{"compound": "AgHg2LuSe2S2", "space_group": "Cm", "method": "HISS", "computed band gap E_g [eV]": 1.18}
{"compound": "Ti2N2O", "space_group": "Cmc21", "method": "HSE", "elastic Debye temperature θ_D [K]": 448.9}
{"compound": "GaCuBeS3", "space_group": "Cm", "method": "revPBE0+SOC", "remark": "without LO-TO splitting", "highest Γ-point phonon frequency [cm-1]": 578}
{"compound": "TaIr2Cu", "space_group": "P4/mmm", "method": "DFT-LDA", "ΔE_f [eV per atom]": -0.41}
{"compound": "Cu2SiS3", "space_group": "Imm2", "method": "HSE", "remark": "without LO-TO splitting", "highest Γ-point phonon frequency [cm-1]": 577}
{"compound": "HfSc3N4", "space_group": "Cmmm", "method": "GGA-PBEsol", "electron-phonon resistivity at 300 K [micro-ohm cm]": 9.7}
{"compound": "TiZr5Si4", "space_group": "P4/m", "method": "DFT-LDA", "ΔE_f [eV per atom]": -0.93}
{"compound": "Bi3SbO2Se4", "space_group": "Cm", "method": "r²SCAN", "conduction-band effective mass [mₑ]": 0.31}
{"compound": "LaRhGa3", "space_group": "Fmm2", "method": "rev-vdW-DF2", "mean density of states in a window of roughly ±0.4 eV centred on E_F [states/eV per atom]": 0.564}
{"compound": "AlCuNi", "space_group": "Amm2", "method": "SevenNet-l3i5 (machine-learned potential)", "remark": "without LO-TO splitting", "highest Γ-point phonon frequency [cm-1]": 405}
{"compound": "Ti2Co3NiAl6", "space_group": "I4mm", "method": "HISS", "V/N [Å³/atom]": 12.7}
{"compound": "CuPtTiMg", "space_group": "F-43m", "method": "BLYP", "remark": "doubtful: it includes the strain energy of another functional's geometry", "ΔE_f [eV per atom]": -0.61}